Calculated properties

r²SCAN run on tetragonal Sr4Pt4Si (P4_2/n) finished: ΔEf = -0.9 eV atom⁻¹
r²SCAN run on HoCu2Si2 (I4/mmm) finished: shear modulus of elasticity = 80.5 GPa, Young's modulus = 200 GPa, Poisson ratio = 0.24, ρ_calc = 7.52 g/cm3, incompressibility K = 128 GPa, universal anisotropy index A^U = 0.15
r2SCAN shifted to the HSE06 gap run on monoclinic Ra2Pt3O8 (C2/m) finished: refractive index nearly perpendicular to (100) at a wavelength of 589 nm = 2.24, refractive index nb at 589 nm = 2.42, principal refractive index at 589 nm (axis inclined 9° to c) = 2.46
r2SCAN+rVV10 run on monoclinic Ba5AcS6 (C2/m) finished: reflectivity (450 nm) = 14 %, reflectivity (550 nm) = 11 %, reflectivity (633 nm) = 8 %, reflectivity (650 nm) = 8 %
r2SCAN shifted to the HSE06 gap run on AcON (C2/m) finished: theoretical absorption onset relative to the band gap = 0.06 eV, direct absorption onset at α = 10 μm⁻¹ = 2.29 eV, optical absorption coefficient for vertical transitions at a wavelength of 589 nm = 3.2 per μm, theoretical maximum power conversion efficiency of a 0.5 μm thick solar cell from direct absorption = 20.7 %
r²SCAN run on orthorhombic NbRhIrPt (Pmmm) finished: per-atom electron population of the occupied Nb(4d) states = 4.0, centre of gravity of the occupied Nb 4d states with respect to the Fermi energy = -3.83 eV, per-atom electron population of the occupied Rh(4d) states = 8.2, centre of gravity of the occupied Rh 4d states with respect to the Fermi energy = -3.23 eV, per-atom electron population of the occupied Ir(5d) states = 7.9, centre of gravity of the occupied Ir 5d states with respect to the Fermi energy = -3.50 eV
r2SCAN+rVV10 shifted to the HSE06 gap run on monoclinic RbPaOS2 (P2_1/m) finished: static index of refraction (electronic only) = 2.09, optical dielectric constant = 4.37, optical constant n at 589 nm = 2.19, long-wavelength refractive-index anisotropy = 0.256, Δn at 589 nm = 0.325, Abbe number Vd = 14
HSE run on monoclinic In2V3Cl8 (C2/m) finished: maximum absolute local magnetic moment on V (atomic-sphere integration) = 2.48 μ_B
r²SCAN run on tetragonal CeRhAl4Si2 (P4/mmm) finished: average Bader charge of Ce = 1.41 e, average Bader charge of Rh = -4.40 e, average Bader charge of Al = 1.73 e, average Bader charge of Si = -1.96 e
r²SCAN run on orthorhombic ordered YGa0.75Al0.25 (Pmm2) finished: DOS(EF) = 0.56 per eV per atom
r²SCAN run on rhombohedral Zr2Ti3Rh (R-3m) finished: average Bader charge of Zr = 0.66 e, average Bader charge of Ti = 0.43 e, average Bader charge of Rh = -2.61 e
r²SCAN run on Sr4ZnRe2O12 (R-3m) finished: hole effective mass in the ab plane = 2.4 mₑ, c-axis hole effective mass = 4.9 mₑ